## gas-phase EI fragmentation pathway Mn(NH2)(CO)3 + e⁻ → [Mn(NH2)(CO)2]⁺ + CO + 2e⁻
B2GP-PLYP-D3(BJ)//ωB97X-D3(BJ) results
remark: not checked against measurements
thermochemical threshold at 0 K: 8.44 eV

## Hf2Si2O5N2 with an amorphous structure, reaction Hf-O + HCl → Hf-Cl + H-O of one molecule with one Hf-O bond, at one 2.02 Å bond picked for a low transition state, with the attacked Hf bonded to 3 O and 2 N, and the leaving O to 1 Si and 1 Hf at an angle of 104° to the bond
r2SCAN+rVV10 results
remark: this method missed its lab check on reaction energies; a learned potential made the glass; the search is unsure in glasses with a metal; the attacked bond doesn't fully break
reaction energy ΔE referenced to the isolated molecule and the bare glass, negative if favorable: 0.00 eV

## HfZrO4 (Pc), vacancy of O next to interstitial H, on the O site with 1 Hf + 2 Zr neighbours at a mean 2.11 Å, net spin 1 μB at charge -2 and 0 μB at charge -3
HISS + one-dimensional multiphonon theory with HSE06 coupling results
remark: a lower electronic state was found; such values missed their lab check badly, and real capture can be far faster
electron capture cross section by direct multiphonon emission at 300 K for the defect in charge state -2: 5.5e-20 cm²

## a-InGaZnO (In:Ga:Zn = 1:1:4), In atom (bonded to 6 O; 3.90 Å from the defect) at an O vacancy (charge +2; the missing O was bonded to 1 In and 3 Zn; nearest metals Zn at 1.8 Å, Zn at 2.0 Å, Zn at 2.2 Å, In at 2.4 Å and Ga at 3.5 Å)
r2SCAN results
remark: not checked against measurements; a learned potential made the glass; without the cell's charged background, about 0.2 eV higher per unit of positive charge; with the core hole its sign may differ
initial-state In 1s core-level binding energy shift relative to the In average in the defect-free film: 0.42 eV
defect-induced initial-state shift in the In 1s binding energy of the same atom: 0.28 eV

## amorphous HfO2 with a surface OH density of 6.7 nm⁻², Ti atom (in C9H21O3Ti; bonded to 3 O, and to 2 O of the surface) of the adsorbed product of the step O-H* + Ti(OiPr)4 → O-Ti(OiPr)3* + iPrOH, adsorption density 0.84 nm⁻²
r2SCAN ΔSCF on r2SCAN+rVV10 geometries results
remark: not checked against measurements; one small patch, and a learned potential made the glass; the product may have lower forms; less sure for a transition metal in a compound
core-level Ti 2p3/2 binding-energy shift (relative to Ti bonded to 4 O in gaseous Ti(OiPr)4): -0.56 eV
initial-state part of the Ti 2p3/2 shift (relative to Ti bonded to 4 O in gaseous Ti(OiPr)4): 0.43 eV
final-state (screening) part of the Ti 2p3/2 shift (relative to Ti bonded to 4 O in gaseous Ti(OiPr)4): -0.99 eV

## 4H-SiC, fluorine at an interstitial site neighboring a silicon vacancy, at the h site of Si, total magnetic moment 1 μ_B for q = 0 and 2 μ_B for q = -1
r2SCAN results
remark: the spin is unsure; may be a broken-symmetry spin state; such values missed their lab check
full width at half maximum of the emission band at 0 K for electron capture at charge 0: 0.32 eV
emission FWHM at 0 K for hole capture in charge state -1: 0.33 eV

## surface-fluorinated bixbyite Y2O3(111) (3.1 × 10¹⁴ bridging F/cm²) after HF uptake of 3.1 × 10¹⁴ cm⁻², 1.94 nm² surface cell
r2SCAN+rVV10 results
remark: a rebuilt layer, which a real surface needn't reach; from a provisional projection
H-O ICOHP (avg.), added H attached to 1 O: -9.39 eV
mean ICOBI per H–O bond, added H with 1 O neighbours: 0.83

## H-loss step HN(CH3)2* → N(CH3)2* + H* on the ScSi(010) slab (Sc/Si-terminated, bulk cell edges c < a < b)
harmonic transition-state theory on rev-vdW-DF2 results
remark: this method missed its lab check on barriers
log₁₀ of the forward rate constant k_f (s⁻¹) at 200 °C: 5.0
log₁₀ of the forward rate constant k_f (s⁻¹) at 300 °C: 6.3
log₁₀ of the forward rate constant k_f (s⁻¹) at 400 °C: 7.3
log10 of the reverse rate constant in s⁻¹ at 300 °C, per site at unit coverages: 1.8
log10 of the reactive sticking coefficient at 300 °C: -0.5

## regular Si–O bond near the SiO2/Al0.25Ga0.75N interface on the polar faces, 1.4 Å into the amorphous SiO2 from interface 2, the N face, (000-1), of Al0.25Ga0.75N against SiO2, total charge 0, reaction: Si-O + H2 → Si-H + H-O
r2SCAN results
remark: one path at one site in one model; the bonds that change differ from those named; the reactants have a lower arrangement; not checked against measurements
relative energy of the initial state (zero: separated neutral site and H2 gas molecule): 0.02 eV

## amorphous oxide of Ga and Zn in the atomic ratio 2:1, O atom (neighbours Ga at 1.86 Å (which has 4 O), Zn at 2.01 Å (4 O), Zn at 2.06 Å (4 O), Zn at 2.15 Å (4 O); 2.42 Å from the defect) at an O vacancy (charge +2; the missing O was bonded to 2 Ga and 1 Zn; nearest metals Zn at 1.9 Å, Ga at 2.5 Å, Ga at 2.8 Å, Ga at 2.8 Å and Ga at 3.2 Å)
r2SCAN with a full core hole results
remark: such values missed their lab check; a learned potential made the glass
O K-edge XANES onset shift (same atom, with defect minus without): 0.07 eV
ΔE_centroid (O K-edge XAS, relative to the same atom without the defect): -0.52 eV

## α-cristobalite SiO2(101) surface with 4.9 single silanol groups/nm², reaction O-GaEt2* + H → O-GaEt(CH2CH2)* + H2 (hydrogen abstraction by a radical; following O-H* + GaEt3 → O-GaEt2* + C2H6; the grafted Ga is bonded to one O and one OH of the surface), 1.63 nm² supercell
HSE06-D3(BJ)//r2SCAN+rVV10 results
remark: not checked against measurements
reaction energy from separated reactants to separated products: -0.19 eV
E(adsorbed products before desorption) − E(separated reactants): -0.22 eV
desorption energy E_des of the gaseous product: 0.04 eV

## CuAu-I ordered GaInAs2, hydrogen at an interstitial site neighboring zinc replacing gallium, In and Ga in alternate (001) planes (the real alloy is mostly random), charge 0, atom: As with 1 H at 1.52 Å, 1 Ga at 2.46 Å and 2 In at 2.64 Å, 1.5 Å from the defect
PBEsol ΔSCF on r2SCAN geometries results
remark: such values missed their lab check; one k-point can split like atoms by about 0.3 eV
As 3d core-electron binding energy shift (ΔCEBE) relative to the pristine lattice: 0.42 eV

## reaction 6 Al(C2H5)3(g) + 1/2 [ScI3]2(g) → Al3Sc(s) + 3 Al(C2H5)2I(g) + 6 C2H4(g) + 6 C2H6(g)
CCSD(T) with measured sublimation enthalpies and rev-vdW-DF2's formation energy of the solid results
change in enthalpy on reaction, ΔH, at 298 K: 0.25 eV

## c-In2O3, silicon replacing indium neighboring molybdenum replacing indium, charge +2, spin 1, on the In site with 6 O at a mean 2.19 Å and the In site with 6 O at a mean 2.19 Å, about C1 symmetry, nucleus: In with 6 O at 2.15 to 2.37 Å, 3.3 Å from the atom with the most spin
r2SCAN on HSE06 geometries results
remark: the isotropic part lacks core polarization
isotropic hyperfine coupling constant a_iso for ¹¹⁵In: 243 MHz
b(¹¹⁵In) (A∥ = a + 2b): 1.56 MHz

## F⁻-induced cleavage of the Ge–O bond in a Ge(OH)F2-OSiH3 cluster representing the oxide of SiGe in water, associative attack at 1 molar etchant, with 3 more water molecules included explicitly
ωB97M-V/C-PCM//B3LYP-D4 results
remark: this method missed its lab check; in ωB97M-V/SMD it lies below a neighboring minimum, so is no barrier from that side
relative Gibbs energy of TS2 (hydrogen transfer, 25 °C, separated reactants as zero): -23.7 kJ mol⁻¹
ΔG_TS4 relative to the sum of the isolated reactants (H transfer, T = 25 °C): -12.1 kJ mol⁻¹

## SiH2I2* dissociation to SiHI2* + H* on the Si-terminated (011) surface of MnP-type RhSi, axes ordered b < a < c, with a precoverage of 12.6 Si per nm², surface cell area 1.58 nm²
RPBE//rev-vdW-DF2 results
remark: the search may have missed a lower arrangement of the layer
activation energy of the reverse reaction from the separately adsorbed products: 1.28 eV
apparent activation energy relative to the gas-phase reactant: 0.77 eV